DFT results

Crystal	Symmetry	System	Theory	Result
CdZn4Se2Te3	R3m	on the lattice of CdZn4S2Te3	SevenNet-l3i5 (machine-learned potential)	lowest optical phonon at the zone centre (negative if imaginary) 22.83 cm⁻¹
cubic MgNiCuSn	F-43m, no. 216	-	HSE	lowest optical phonon at the zone centre (negative if imaginary) 101.9 cm⁻¹
trigonal Ni$_2$Ga$_2$Al	P-3m1, no. 164	+1% biaxial strain parallel to (0001), zero out-of-plane strain	HSE	lowest optical phonon at the zone centre (negative if imaginary) 147.8 cm⁻¹
NiCu3In2	P-3m1	+2.4% biaxial strain in the (10-10) plane, other dimensions held	r²SCAN	lowest optical phonon at the zone centre (negative if imaginary) 60.24 cm⁻¹
tetragonal V$_8$SiGe$_3$	P422, no. 89	lattice parameters set to Mo$_8$SiGe$_3$ values	r²SCAN	lowest optical phonon at the zone centre (negative if imaginary) 64.02 cm⁻¹
orthorhombic BeHgZnTe$_3$	Imm2, no. 44	-	r²SCAN	lowest optical phonon at the zone centre (negative if imaginary) 28.28 cm⁻¹
trigonal Hf$_2$SnS$_6$	P-3m1, no. 164	-	HSE06+D3	lowest optical phonon at the zone centre (negative if imaginary) 12.12 cm⁻¹
trigonal Ni$_2$Ga$_2$Sn	P-3m1, no. 164	ε$_{biax}$ = -3% in the (0001) plane	HSE	lowest optical phonon at the zone centre (negative if imaginary) 124.4 cm⁻¹
hexagonal Sc$_3$Pb	P6$_3$/mmc, no. 194	-	HSE	lowest optical phonon at the zone centre (negative if imaginary) 78.73 cm⁻¹
B4P2AsSb	Amm2	at 5 GPa	r²SCAN	lowest optical phonon at the zone centre (negative if imaginary) 118.9 cm⁻¹; mean lattice thermal conductivity at 300 K 225.4 W/(m K); mean lattice thermal conductivity at 300 K with a single isotope of each element 268.4 W/(m K)
rhombohedral GaAlB$_3$N$_5$	R3m, no. 160	-	GGA-PBEsol	lowest optical phonon at the zone centre (negative if imaginary) 125.4 cm⁻¹; mean electronic relative permittivity 5.068; mean lattice thermal conductivity at 300 K 54.42 W/(m K); lattice thermal conductivity across the c axis at 300 K 71.06 W/(m K); mean lattice thermal conductivity at 300 K with a single isotope of each element 57.55 W/(m K); long-wavelength refractive index (mean over directions) 2.251
orthorhombic Sn$_5$Ge$_4$Si	Imm2, no. 44	-	PET-OMat-S (machine-learned potential)	lowest optical phonon at the zone centre (negative if imaginary) 35.95 cm⁻¹
tetragonal Sr$_2$CaZn	P4mm, no. 99	-	SevenNet-0 (machine-learned potential)	lowest optical phonon at the zone centre (negative if imaginary) 47.35 cm⁻¹
orthorhombic cobalt digermanide	Pnnm, no. 58	lattice parameters set to IrGe$_2$ values	GGA-PBEsol	lowest optical phonon at the zone centre (negative if imaginary) 33.24 cm⁻¹
Ba2TiTaO6	Fm-3m	-	r²SCAN	lowest optical phonon at the zone centre (negative if imaginary) 127.6 cm⁻¹
tetragonal molybdenum digermanide	-	shear strain of +4.5% between the [001] and [100] directions	HSE	lowest optical phonon at the zone centre (negative if imaginary) 175.3 cm⁻¹